DFT results

1. low-cristobalite SiO2(101) carrying 4.9 single silanol (≡Si–OH) sites per nm², etch step (*O)SiF2(CH3) + HF(g) + H2O(g) → *OH + H2O(g) + SiF3(CH3)(g) (HF breaking the last Si-O back bond, with H2O as the proton's relay), 1.63 nm² cell: HSE06-D3(BJ)//r²SCAN+rVV10 theoretical HOMO–LUMO gap of the thin slab before the step, including surface states 7.76 eV, highest occupied level of the slab relative to the vacuum level before reaction -9.05 eV, slab conduction band minimum (CBM) including surface states, relative to vacuum, before reaction -1.29 eV, theoretical transition-state bandgap of the thin slab with surface states 7.64 eV, theoretical electronic gap of the thin product slab (surface states included, no gas-phase products present) 7.62 eV, highest occupied energy level of the slab relative to vacuum after the reaction step and removal of any gaseous product -9.01 eV